First-principles data

With r²SCAN, we obtain for Hf2B2C (R-3m) a ρ(300 K) of 7 μΩ-cm.
With GGA-PBEsol, we obtain for MnOs3B8 (P63/mmc) a ρ(300 K) of 16 μΩ-cm.
Calculations on ScTi3Mo2C6 (R-3m) with r²SCAN yield a ρ(300 K) of 109 μΩ-cm.
With r²SCAN, we obtain for LiPd2Cu2 (I4/mmm) a ρ(300 K) of 3 μΩ-cm.
Calculations on Mg2HfB6 (P6/mmm) with GGA-PBEsol yield a ρ(300 K) of 10 μΩ-cm.
With r²SCAN, we obtain for TbNiGeH2 (P63/mmc) a ρ(300 K) of 14 μΩ-cm.
Calculations on Zr4Si7 (P-4m2) with r²SCAN yield a ρ(300 K) of 34 μΩ-cm.
With r²SCAN, we obtain for Ca4ZnGa3 (Pmm2) a ρ(300 K) of 53 μΩ-cm.
Calculations on rocksalt HfC (Fm-3m) with GGA-PBEsol yield a ρ(300 K) of 13 μΩ-cm. Experimentally, HfC (Fm-3m) has a resistivity of 37 μΩ cm (cubic (A1)).
With r²SCAN, we obtain for Ag7TlSe (P4/nmm) a ρ(300 K) of 14 μΩ-cm.
Calculations on NiP2 (Pnnm) with r²SCAN yield a ρ(300 K) of 18 μΩ-cm.
Calculations on LaPd2PtB (P4mm) with r²SCAN yield a ρ(300 K) of 13 μΩ-cm.
Calculations on LiScPt (Cmcm) with r²SCAN yield a ρ(300 K) of 37 μΩ-cm.
With GGA-PBEsol, we obtain for beta′-CuZn a ρ(300 K) of 4 μΩ-cm. Experimentally, it has a resistivity of 6 μΩ cm (298 K).
With r²SCAN, we obtain for NiAg5Al2 (P4/mmm) a ρ(300 K) of 6 μΩ-cm.
Calculations on Ac4AsS3 (I4/mmm) with r²SCAN yield a ρ(300 K) of 19 μΩ-cm.